Calculated properties

| compound | space group | theory | result |
|---|---|---|---|
| Pb2 S6 Sc1 Ta1 | No. 53 | PET-OMAD-S (machine-learned potential) | maximum phonon frequency at Γ (simulation cell) 417.1 1/cm; E − E(C2/m ordering) 16.00 meV/atom |
| FeCo5 | Cm | PBEsol | atomic volume 10.5 A^3/atom |